Task: estimate the r2SCAN+rVV10 result for the (11-20) surface plane of Cd2ZnSe3 (P3m1, no. 156) (thickness t = 6.3 Å).
Answer: E_vac − E_VBM 5.90 eV

Task: estimate the DFT-HSE06 result for neutral V_Al in Ti4Al3 (Cmmm, no. 65) (Al-rich case, periodic cell with 28 atoms) (remark: doubtful: it includes the strain energy of another functional's geometry).
Answer: formation enthalpy 2.69 eV